TiV2 (I4/mmm)
functional: HSE06
elastic Debye temperature: 402.7 K

LuRhH6 (R-3m)
functional: LDA
elastic Debye temperature: 441.5 K

Zr4Ag4Al3Ga (Imm2)
functional: SevenNet-l3i5 (machine-learned potential)
elastic Debye temperature: 310.4 K

Zr2VMo (Fm-3m)
functional: BEEF-vdW
remark: not the ground state
elastic Debye temperature: 293.8 K

Cr3ReFe2Al2 (Fmmm)
functional: SevenNet-0 (machine-learned potential)
elastic Debye temperature: 446.9 K

V₂CrW₃Pt₆ (#12)
functional: PET-OMat-S (machine-learned potential)
remark: not the ground state
elastic Debye temperature: 369.9 K

TaRh₂Zn (#123)
functional: PBEsol
elastic Debye temperature: 304.4 K

La₂SSeH₂ (#164)
functional: vdW-DF3-opt2
elastic Debye temperature: 380.8 K

Ga₄InSb₅ (#44)
functional: PBEsol
elastic Debye temperature: 238.1 K

CsKLi₂Te₂ (#99)
functional: PBEsol
elastic Debye temperature: 164.5 K

AgZnVSO₃ (#1)
functional: PBEsol
elastic Debye temperature: 201.8 K

Na₂BaSrAs₂ (#115)
functional: PBEsol
elastic Debye temperature: 203.5 K

RbCa₂TaO₅ (#71)
functional: PBEsol
elastic Debye temperature: 458.7 K

TiNbMoSi₆ (#3)
functional: PBEsol
elastic Debye temperature: 718.4 K

Ba₂CaNbSe₆ (#12)
functional: PBEsol
elastic Debye temperature: 204.0 K

AcSBr (#129)
functional: PBEsol
elastic Debye temperature: 183.6 K

Ba₃Se₂Te (#164)
functional: N12
elastic Debye temperature: 194.7 K

Cu₃TaS₂Te₂ (#35)
functional: PBEsol
elastic Debye temperature: 236.4 K
hole mass (harmonic mean over directions): 0.406 m_e

MgYNS (#123)
functional: PBEsol
elastic Debye temperature: 577.4 K

Ti2NbAl5 (Pmmm)
functional: r2SCAN
elastic Debye temperature: 599.3 K

Al₂B₂SbAs₃ (#8)
functional: MACE-MPA-0 (machine-learned potential)
elastic Debye temperature: 331.5 K

Hf₂RhZn (#123)
functional: PBEsol
elastic Debye temperature: 252.6 K

GaAsO3 (R3m)
functional: PBEsol
elastic Debye temperature: 294.2 K

Ga3InAsSb2P (Pm)
functional: PBEsol
elastic Debye temperature: 279.1 K